When monoclinic Pt<sub>3</sub>Ta (space group P2<sub>1</sub>/m) (structure optimized with r2SCAN, axes chosen so that c > b > a) is calculated with LAK, the ⟨v<sub>F</sub>⟩ is 4.23 ×10⁵ m/s.
When LuIrSn (space group P-62m) (r2SCAN structure) is calculated with r2SCAN + Boltzmann transport with a constant mean free path (remark: this method missed its lab check; a component's sign depends on the scattering that is assumed; so anisotropic that a polycrystal's value can lie far from the mean), the low-field ordinary Hall constant at 295 K for a field applied along the a direction (positive if hole-like) is -1.06 ×10⁻¹⁰ m³/C, the normal Hall coefficient at 295 K in a weak magnetic field parallel to c (negative for n-type conduction) is 14.9 ×10⁻¹⁰ m³/C and the directional mean of the ordinary Hall coefficient for ω<sub>cτ</sub> ≪ 1 at 295 K (R<sub>H</sub> < 0 for electrons) is 4.25 ×10⁻¹⁰ m³/C.